First-principles data

Calculations on a neutral Se-on-S antisite in MoSSe (P-6m2) (24-atom cell) with PBE+D3(BJ) yield an average outward displacement of the defect's nearest neighbors of 0.026 Å and a displacement d$_{max}$ of the most displaced host atom of 0.027 Å. With PBEsol, we obtain for a (001)-oriented surface of galena (PbS) (Fm$\bar{3}$m, No. 225) (thickness t = 8.9 Å) a mean nearest-neighbour (NN) spacing of 2.850 Å, a z$_{max}$ − z$_{min}$ of the slab's atomic positions of 5.726 Å and a minimum nearest-neighbour distance of 2.838 Å. Calculations on N substituting for O in rutile SnO2 (P42/mnm) (under +3% of biaxial strain in the (001) plane, 25% N) with LDA (VWN) yield a total magnetic moment per cell of 1 Bohr magnetons and a largest local magnetic moment (spin contribution) of 0.627 Bohr magnetons. With PBE+D3(BJ), we obtain for a (100)-oriented surface of In$_{2}$AlAs$_{3}$ (Imm2, No. 44) (thickness t = 4.2 Å) an IP of 5.2 eV. With revPBE+D3(BJ), we obtain for a (10$\bar{1}$0)-oriented surface of hcp Al (P6$_{3}$/mmc, No. 194) (thickness t = 12.3 Å) a WF of 4.0 eV. In the lab, Al (Fm-3m) shows a work function of 4.26 eV. With LDA, we obtain for an isolated sheet of SnBiSbTe$_{4}$ (R3m, No. 160) (1-layer) an IP of 5.2 eV. With PBE+D3(BJ), we obtain for a (010)-oriented surface of GaB$_{2}$N$_{2}$As (Cm, No. 8) (thickness t = 9.1 Å) (remark: doubtful: it includes the strain energy of another functional's geometry) a surface energy of -0.2 J/m². With PBE+D3, we obtain for an isolated sheet of In$_{3}$Ga$_{5}$Se$_{8}$ (Cm, No. 8) (1-layer) a CBM depth below vacuum of 3.9 eV. With PBEsol, we obtain for ZnSiN$_{2}$ (R3m, No. 160) a harmonic mean of the directional hole effective masses of 0.582 m_0, an isotropic shear modulus μ (Hill approximation) of 92.98 GPa, a modulus of elasticity (Hill average) of 239.3 GPa, a second-order elastic constant C$_{11}$ of 336.9 GPa and a second-order elastic constant C$_{12}$ of 123.5 GPa. Calculations on RhCo (R$\bar{3}$m, No. 166) with PET-OMat-S (machine-learned potential) yield a volume of 13 Å³ per atom. Calculations on an isolated sheet of GeSb$_{2}$SeTe$_{3}$ (R3m, No. 160) (1-layer) with LDA (remark: doubtful) yield an IP of 5.5 eV. With r2SCAN, we obtain for ScGaN$_{2}$ (P4/mmm, No. 123) an energy of mixing ΔE$_{mix}$ (reference states: ScN and GaN, both in space group Fm$\bar{3}$m) of 99.30 meV/atom. Calculations on a (110)-oriented surface of WAlAs (I4mm, No. 107) (thickness t = 9.3 Å) with PBE yield a density of states within about 0.2 eV of the Fermi energy of 0.591 states/eV per atom. With PBE, we obtain for a (001)-oriented surface of B1 HfN (thickness t = 4.5 Å) a density of states within about 0.2 eV of the Fermi energy of 0.478 states/eV per atom. With r2SCAN, we obtain for a neutral Ti-on-Mo antisite (site 1 of 2) in orthorhombic ReMo2TiS8 (Pmm2, no. 25) (24-atom cell, chemical potentials of the pure elements) (remark: doubtful: it includes the strain energy of another functional's geometry) a formation enthalpy of -2.5 eV. With PBE+D4, we obtain for Al4BAs4Sb (Cm) a K$_{0}$ of 75 GPa.